Formula  System  Method  Remark  Result
amorphous InGaZnO4  Ga atom (neighbours O at 1.84, 1.85, 1.86 and 1.88 Å; nearest metal Zn at 3.12 Å; 4.6 Å from the defect) at an O vacancy (charge +1; the missing O was bonded to 1 In and 3 Zn; nearest metals Zn at 1.9 Å, Zn at 2.0 Å, In at 2.2 Å, Zn at 2.4 Å and Ga at 3.4 Å)  r²SCAN  a learned potential made the glass; it may ionize in a larger cell; this form is never the stable one in HSE06  s-like net spin within the atom's PAW radius 0.007 electrons; p spin population ρp inside the atom's PAW sphere 0.003 electrons; local d spin magnetization in the PAW sphere 0.000 electrons
amorphous phase of In-Ga-Zn-O with 1:1:2 cation stoichiometry  Ga atom (neighbours O at 1.83, 1.84 and 1.87 Å; nearest metal Zn at 2.95 Å; 1.78 Å from the defect) with the most spin in its sphere at an O vacancy (charge +1; the missing O was bonded to 1 Ga and 2 Zn; nearest metals Ga at 1.8 Å, Zn at 2.0 Å, Zn at 2.4 Å, Zn at 3.5 Å and Zn at 3.7 Å)  r²SCAN  a learned potential made the glass; this form is never the stable one in HSE06  s-like net spin within the atom's PAW radius 0.074 electrons; p spin population ρp inside the atom's PAW sphere 0.085 electrons; local d spin magnetization in the PAW sphere 0.011 electrons
amorphous phase of In-Ga-Zn-O with 1:3:6 cation stoichiometry  Zn atom (neighbours O at 1.87, 2.00, 2.12, 2.18 and 2.33 Å; nearest metal Zn at 2.88 Å; 2.84 Å from the defect) at interstitial H (charge 0; as H on metal; nearest metals Zn at 1.7 Å, Zn at 1.7 Å, Ga at 2.8 Å, Zn at 2.8 Å and Zn at 3.1 Å)  LAK on r²SCAN geometries  a learned potential made the glass; the structure isn't a minimum in HSE06; this form is never the stable one in HSE06  s-like net spin within the atom's PAW radius -0.002 electrons; p spin population ρp inside the atom's PAW sphere -0.002 electrons; local d spin magnetization in the PAW sphere 0.003 electrons
amorphous phase of In-Ga-Zn-O with 1:4:1 cation stoichiometry  Ga atom (neighbours O at 1.85, 1.86, 1.86 and 2.00 Å; nearest metal In at 3.15 Å; 2.04 Å from the defect) at an O vacancy (charge +1; the missing O was bonded to 3 Ga; nearest metals Ga at 1.8 Å, Ga at 2.0 Å, Ga at 2.2 Å, Zn at 2.9 Å and Ga at 2.9 Å)  LAK on r²SCAN geometries  a learned potential made the glass; it may ionize in a larger cell; this form is never the stable one in HSE06  s-like net spin within the atom's PAW radius 0.007 electrons; p spin population ρp inside the atom's PAW sphere 0.002 electrons; local d spin magnetization in the PAW sphere 0.000 electrons
amorphous phase of In-Ga-Zn-O with 2:1:1 cation stoichiometry  Zn atom (neighbours O at 1.92, 1.93 and 2.19 Å; H at 1.63 and 1.68 Å; nearest metal Zn at 2.80 Å; 1.63 Å from the defect) at an O vacancy holding two H (charge +1; as two H on metals; the missing O was bonded to 1 In, 1 Ga and 1 Zn; nearest metals Zn at 1.7 Å, Ga at 2.0 Å, In at 2.3 Å, Ga at 2.8 Å and Zn at 3.6 Å)  HSE06 on r²SCAN geometries  a learned potential made the glass; the structure isn't a minimum in HSE06; this form is never the stable one in HSE06  s-like net spin within the atom's PAW radius -0.008 electrons; p spin population ρp inside the atom's PAW sphere 0.010 electrons; local d spin magnetization in the PAW sphere 0.076 electrons
amorphous In-Zn oxide (In:Zn = 5:1)  In atom (neighbours O at 2.11, 2.19, 2.19, 2.25, 2.30 and 2.44 Å; nearest metal In at 3.38 Å; 4.67 Å from the defect) at an O vacancy (charge +1; the missing O was bonded to 3 In; nearest metals In at 2.0 Å, In at 2.0 Å, In at 2.3 Å, Zn at 3.4 Å and Zn at 3.5 Å)  HSE06 on r²SCAN geometries  a learned potential made the glass; it may ionize in a larger cell; this form is never the stable one in HSE06  s-like net spin within the atom's PAW radius 0.004 electrons; p spin population ρp inside the atom's PAW sphere 0.001 electrons; local d spin magnetization in the PAW sphere 0.000 electrons
Ga-Zn-O in the amorphous phase (Ga:Zn at. ratio 1:5)  O atom (neighbours Ga at 1.85 Å (which has 4 O), Zn at 1.96 Å (3 O), Zn at 2.09 Å (5 O), Zn at 2.13 Å (4 O); 3.35 Å from the defect) at an O vacancy (charge +1; the missing O was bonded to 4 Zn; nearest metals Zn at 1.8 Å, Zn at 1.9 Å, Zn at 2.0 Å, Zn at 2.4 Å and Zn at 3.1 Å)  HSE06 on r²SCAN geometries  a learned potential made the glass; this form is never the stable one in HSE06  s-like net spin within the atom's PAW radius 0.005 electrons; p spin population ρp inside the atom's PAW sphere 0.043 electrons
amorphous Ga2O3  Ga atom (neighbours O at 1.92, 1.93, 1.94, 1.96 and 2.01 Å; nearest metal Ga at 2.92 Å; 5.17 Å from the defect) at an O vacancy (charge +1; the missing O was bonded to 3 Ga; nearest metals Ga at 1.9 Å, Ga at 2.4 Å, Ga at 3.0 Å, Ga at 3.2 Å and Ga at 3.7 Å)  HSE06 on r²SCAN geometries  a learned potential made the glass; this form is never the stable one in HSE06  s-like net spin within the atom's PAW radius 0.004 electrons; p spin population ρp inside the atom's PAW sphere 0.003 electrons; local d spin magnetization in the PAW sphere 0.001 electrons
Ga-Zn-O in the amorphous phase (Ga:Zn at. ratio 1:2)  H atom (neighbours Zn at 1.62 Å (which has 3 O), Zn at 1.89 Å (3 O), Zn at 2.24 Å (4 O); nearest O at 2.62 and 2.66 Å) at an O vacancy holding one H (charge 0; as H on metal; the missing O was bonded to 1 Ga and 3 Zn; nearest metals Zn at 1.7 Å, Zn at 1.9 Å, Zn at 2.3 Å, Ga at 2.7 Å and Zn at 3.3 Å)  LAK on r²SCAN geometries  a learned potential made the glass; this form is never the stable one in HSE06  s-like net spin within the atom's PAW radius 0.006 electrons
amorphous In-Ga-Zn oxide (In:Ga:Zn = 2:1:3)  In atom (neighbours O at 2.05, 2.09, 2.16, 2.32 and 2.39 Å; nearest metal Zn at 2.77 Å; 2.05 Å from the defect) at an O vacancy (charge +1; the missing O was bonded to 3 In and 1 Zn; nearest metals Zn at 1.9 Å, In at 2.1 Å, In at 2.6 Å, In at 2.6 Å and In at 3.2 Å)  LAK on r²SCAN geometries  a learned potential made the glass; it may ionize in a larger cell; this form is never the stable one in HSE06  s-like net spin within the atom's PAW radius 0.043 electrons; p spin population ρp inside the atom's PAW sphere 0.072 electrons; local d spin magnetization in the PAW sphere 0.014 electrons
amorphous In-Ga-Zn oxide (In:Ga:Zn = 1:1:4)  O atom (neighbours Ga at 1.85 Å (which has 3 O), Ga at 1.86 Å (4 O), Zn at 2.01 Å (4 O); 3.22 Å from the defect) at an O vacancy holding one H (charge 0; as H on metal; the missing O was bonded to 1 Ga and 2 Zn; nearest metals Ga at 1.8 Å, Zn at 1.9 Å, Zn at 2.1 Å, Zn at 3.2 Å and Zn at 3.2 Å)  r²SCAN  a learned potential made the glass; this form is never the stable one in HSE06  s-like net spin within the atom's PAW radius 0.005 electrons; p spin population ρp inside the atom's PAW sphere 0.072 electrons
amorphous In-Zn oxide (In:Zn = 1:3)  In atom (neighbours O at 2.06, 2.07, 2.17, 2.27, 2.36 and 2.46 Å; nearest metal Zn at 3.17 Å; 3.31 Å from the defect) at interstitial H (charge 0; as H on metal; nearest metals Zn at 1.7 Å, Zn at 2.1 Å, Zn at 2.8 Å, Zn at 3.0 Å and Zn at 3.1 Å)  r²SCAN  a learned potential made the glass; the structure isn't a minimum in HSE06; this form is never the stable one in HSE06  s-like net spin within the atom's PAW radius -0.001 electrons; p spin population ρp inside the atom's PAW sphere -0.001 electrons; local d spin magnetization in the PAW sphere 0.000 electrons
Ga-Zn-O in the amorphous phase (Ga:Zn at. ratio 1:1)  H atom (neighbours Ga at 1.64 Å (which has 3 O), Zn at 1.96 Å (3 O); nearest O at 2.82 and 2.84 Å) at an O vacancy holding one H (charge 0; as H on metal; the missing O was bonded to 2 Ga and 1 Zn; nearest metals Ga at 1.8 Å, Zn at 2.0 Å, Ga at 2.9 Å, Zn at 3.0 Å and Zn at 3.1 Å)  HSE06 on r²SCAN geometries  a learned potential made the glass; this form is never the stable one in HSE06  s-like net spin within the atom's PAW radius 0.004 electrons
amorphous In-Ga-Zn oxide (In:Ga:Zn = 1:3:2)  Ga atom (neighbours O at 1.83, 1.86, 1.88 and 1.93 Å; nearest metal Zn at 2.79 Å; 3.61 Å from the defect) at interstitial H (charge 0; as H on metal; nearest metals Zn at 1.7 Å, Ga at 2.8 Å, Ga at 2.8 Å, Zn at 3.0 Å and Zn at 3.1 Å)  LAK on r²SCAN geometries  a learned potential made the glass; the structure isn't a minimum in HSE06; this form is never the stable one in HSE06  s-like net spin within the atom's PAW radius -0.002 electrons; p spin population ρp inside the atom's PAW sphere -0.002 electrons; local d spin magnetization in the PAW sphere 0.001 electrons
amorphous phase of In-Ga-Zn-O with 3:2:1 cation stoichiometry  In atom (neighbours O at 2.08, 2.10, 2.17, 2.18 and 2.29 Å; nearest metal In at 3.20 Å; 2.25 Å from the defect) at an O vacancy (charge +1; the missing O was bonded to 3 In and 1 Ga; nearest metals Ga at 1.8 Å, In at 2.3 Å, In at 2.6 Å, In at 2.7 Å and In at 3.7 Å)  r²SCAN  a learned potential made the glass; this form is never the stable one in HSE06  s-like net spin within the atom's PAW radius 0.019 electrons; p spin population ρp inside the atom's PAW sphere 0.014 electrons; local d spin magnetization in the PAW sphere 0.006 electrons
amorphous phase of In-Ga-Zn-O with 5:1:6 cation stoichiometry  O atom (neighbours In at 2.07 Å (which has 3 O), Zn at 2.08 Å (4 O), Zn at 2.12 Å (4 O), In at 2.22 Å (6 O); 3.11 Å from the defect) at an O vacancy (charge +1; the missing O was bonded to 1 In and 3 Zn; nearest metals In at 1.6 Å, Zn at 2.0 Å, Zn at 2.2 Å, Zn at 2.6 Å and Zn at 3.0 Å)  LAK on r²SCAN geometries  a learned potential made the glass; this form is never the stable one in HSE06  s-like net spin within the atom's PAW radius 0.006 electrons; p spin population ρp inside the atom's PAW sphere 0.085 electrons
In-Ga-O in the amorphous phase (In:Ga at. ratio 1:5)  Ga atom (neighbours O at 1.83, 1.84, 1.85 and 1.86 Å; nearest metal Ga at 3.01 Å; 6.86 Å from the defect) at an O vacancy holding one H (charge 0; as H on metal; the missing O was bonded to 1 In and 2 Ga; nearest metals Ga at 1.8 Å, In at 2.1 Å, Ga at 2.7 Å, Ga at 3.5 Å and Ga at 3.6 Å)  LAK on r²SCAN geometries  a learned potential made the glass; it may ionize in a larger cell; this form is never the stable one in HSE06  s-like net spin within the atom's PAW radius 0.012 electrons; p spin population ρp inside the atom's PAW sphere 0.005 electrons; local d spin magnetization in the PAW sphere 0.001 electrons
In-Zn-O in the amorphous phase (In:Zn at. ratio 1:1)  In atom (neighbours O at 2.07, 2.09, 2.09, 2.17 and 2.42 Å; nearest metal Zn at 2.88 Å; 4.97 Å from the defect) at an O vacancy (charge +1; the missing O was bonded to 1 In and 3 Zn; nearest metals In at 1.8 Å, Zn at 1.9 Å, Zn at 2.2 Å, Zn at 2.6 Å and Zn at 3.3 Å)  HSE06 on r²SCAN geometries  a learned potential made the glass; it may ionize in a larger cell; this form is never the stable one in HSE06  s-like net spin within the atom's PAW radius 0.003 electrons; p spin population ρp inside the atom's PAW sphere 0.001 electrons; local d spin magnetization in the PAW sphere 0.001 electrons
In-Ga-O in the amorphous phase (In:Ga at. ratio 1:1)  H atom (neighbours In at 2.44 Å (which has 5 O); nearest O at 2.69 and 2.73 Å; H at 0.760 Å) at an O vacancy holding two H (charge +1; as H2; the missing O was bonded to 1 In and 2 Ga; nearest metals Ga at 1.8 Å, In at 2.1 Å, Ga at 3.0 Å, Ga at 3.0 Å and Ga at 3.2 Å)  r²SCAN  a learned potential made the glass; it may ionize in a larger cell; this form is never the stable one in HSE06  s-like net spin within the atom's PAW radius -0.001 electrons
In-Ga-O in the amorphous phase (In:Ga at. ratio 1:2)  In atom (neighbours O at 2.05, 2.09, 2.10, 2.13 and 2.54 Å; nearest metal Ga at 3.08 Å; 5.06 Å from the defect) at an O vacancy (charge +1; the missing O was bonded to 3 Ga; nearest metals Ga at 2.0 Å, Ga at 2.1 Å, Ga at 2.4 Å, Ga at 2.8 Å and Ga at 3.3 Å)  r²SCAN  a learned potential made the glass; this form is never the stable one in HSE06  s-like net spin within the atom's PAW radius 0.008 electrons; p spin population ρp inside the atom's PAW sphere 0.004 electrons; local d spin magnetization in the PAW sphere 0.001 electrons
In-Ga-O in the amorphous phase (In:Ga at. ratio 3:1)  O atom (neighbours Ga at 1.84 Å (which has 3 O), Ga at 1.92 Å (4 O), In at 2.26 Å (6 O); 2.2 Å from the defect) at an O vacancy (charge +1; the missing O was bonded to 1 In and 2 Ga; nearest metals Ga at 1.7 Å, In at 2.1 Å, Ga at 2.1 Å, Ga at 3.2 Å and In at 3.2 Å)  r²SCAN  a learned potential made the glass; this form is never the stable one in HSE06  s-like net spin within the atom's PAW radius 0.006 electrons; p spin population ρp inside the atom's PAW sphere 0.062 electrons
amorphous phase of In-Ga-Zn-O with 2:3:1 cation stoichiometry  In atom (neighbours O at 2.14, 2.20, 2.23 and 2.39 Å; nearest metal Zn at 3.21 Å; 1.85 Å from the defect) with the most spin in its sphere at an O vacancy (charge +1; the missing O was bonded to 1 In, 1 Ga and 1 Zn; nearest metals In at 1.9 Å, Zn at 2.3 Å, Ga at 2.6 Å, In at 3.0 Å and In at 3.2 Å)  HSE06 on r²SCAN geometries  a learned potential made the glass; this form is never the stable one in HSE06  s-like net spin within the atom's PAW radius 0.245 electrons; p spin population ρp inside the atom's PAW sphere 0.095 electrons; local d spin magnetization in the PAW sphere 0.001 electrons
amorphous phase of In-Ga-Zn-O with 10:1:1 cation stoichiometry  O atom (neighbours In at 2.05 Å (which has 3 O), In at 2.07 Å (5 O), In at 2.08 Å (5 O); 2.78 Å from the defect) at an O vacancy (charge +1; the missing O was bonded to 3 In; nearest metals In at 1.7 Å, In at 2.2 Å, In at 2.3 Å, In at 3.2 Å and In at 3.6 Å)  HSE06 on r²SCAN geometries  a learned potential made the glass; this form is never the stable one in HSE06  s-like net spin within the atom's PAW radius 0.005 electrons; p spin population ρp inside the atom's PAW sphere 0.056 electrons
amorphous In-Ga-Zn oxide (In:Ga:Zn = 4:1:1)  O atom (neighbours In at 2.13 Å (which has 5 O), In at 2.22 Å (5 O), In at 2.29 Å (5 O), In at 2.32 Å (5 O); 2.49 Å from the defect) at an O vacancy (charge +1; the missing O was bonded to 2 In and 1 Ga; nearest metals In at 1.9 Å, In at 2.0 Å, Ga at 2.8 Å, In at 3.2 Å and In at 4.0 Å)  LAK on r²SCAN geometries  a learned potential made the glass; it may ionize in a larger cell; this form is never the stable one in HSE06  s-like net spin within the atom's PAW radius 0.007 electrons; p spin population ρp inside the atom's PAW sphere 0.038 electrons
amorphous In-Zn oxide (In:Zn = 1:2)  In atom (neighbours O at 2.08, 2.12, 2.14, 2.17 and 2.18 Å; nearest metal Zn at 3.05 Å; 5.16 Å from the defect) at an O vacancy (charge +1; the missing O was bonded to 3 Zn; nearest metals Zn at 1.7 Å, Zn at 1.8 Å, Zn at 2.1 Å, Zn at 2.9 Å and Zn at 3.2 Å)  HSE06 on r²SCAN geometries  a learned potential made the glass; it may ionize in a larger cell; this form is never the stable one in HSE06  s-like net spin within the atom's PAW radius 0.003 electrons; p spin population ρp inside the atom's PAW sphere 0.003 electrons; local d spin magnetization in the PAW sphere 0.001 electrons
Ga-Zn-O in the amorphous phase (Ga:Zn at. ratio 2:1)  Ga atom (neighbours O at 1.84, 1.85, 1.85 and 1.90 Å; nearest metal Ga at 3.03 Å; 4.43 Å from the defect) at an O vacancy (charge +1; the missing O was bonded to 3 Ga; nearest metals Ga at 1.5 Å, Ga at 2.0 Å, Ga at 2.9 Å, Zn at 3.4 Å and Ga at 3.5 Å)  LAK on r²SCAN geometries  a learned potential made the glass; this form is never the stable one in HSE06  s-like net spin within the atom's PAW radius 0.003 electrons; p spin population ρp inside the atom's PAW sphere 0.004 electrons; local d spin magnetization in the PAW sphere 0.002 electrons